Mo(110)/a-Al$_2$O$_3$/Mo(110) (+6.2 O/nm²), interstitial O (3.5 Å into the amorphous Al2O3 from the electrode's outer plane; nearest its centre are O at 0.0 Å, Al at 1.7 Å and Al at 1.8 Å) in a stack / PBEsol on r2SCAN geometries (remark: atoms' shifts narrowly missed their lab check; one small model of the interface; the stack has a lower, rebuilt form; includes a wider rearrangement of the stack) / initial-state O 1s binding-energy shift caused by the defect (one atom 3.0 Å from the defect's centre, the highest in value of 3 sorts there): -0.11 eV / initial-state Mo 3d binding-energy shift caused by the defect (one atom 3.4 Å from the defect's centre): 0.44 eV / initial-state Al 2p binding-energy shift caused by the defect (one atom 3.6 Å from the defect's centre): -0.34 eV
monoclinic HfO$_2$(001)/amorphous SiO$_2$ stack, O vacancy with 2 La in place of 2 Hf beside it (charge -1; spin moment 1 μB; 0.9 Å into the monoclinic HfO2 from the interface; nearest its centre are La at 1.8 Å, La at 1.9 Å and O at 2.3 Å) in a stack / PBEsol on HSE06 geometries (remark: atoms' shifts narrowly missed their lab check; one small model of the interface; includes a wider rearrangement of the stack) / initial-state O 1s binding-energy shift caused by the defect (one atom 3.0 Å from the defect's centre, the lower in value of 2 sorts there): -0.32 eV / initial-state O 1s binding-energy shift caused by the defect (one atom 3.0 Å from the defect's centre, the higher in value of 2 sorts there): 0.19 eV / initial-state Si 2p binding-energy shift caused by the defect (one atom 3.0 Å from the defect's centre): -0.72 eV / initial-state O 1s binding-energy shift caused by the defect (one atom 3.2 Å from the defect's centre): -0.31 eV / initial-state O 1s binding-energy shift caused by the defect (one atom 3.3 Å from the defect's centre): -0.53 eV / initial-state Si 2p binding-energy shift caused by the defect (one atom 3.4 Å from the defect's centre): -0.09 eV